NbPOCl8 (Pnma) | r2SCAN+rVV10 | mean atoms-in-molecules (AIM) charge on Nb: 2.51 e | mean atoms-in-molecules (AIM) charge on P: 3.26 e | mean atoms-in-molecules (AIM) charge on O: -1.47 e | mean atoms-in-molecules (AIM) charge on Cl: -0.54 e